Computed values

monolayer WSe2, etch step Cl2(g) → Cl (held as an anion, near the surface but with no covalent bond to it) + Cl (on 1 Se) (Cl2 breaking its Cl-Cl bond), 1.51 nm² cell; r2SCAN+rVV10 (remark: charges from the smooth valence density); net Bader charge on the Se atom involved in the reaction at the transition state -0.42 e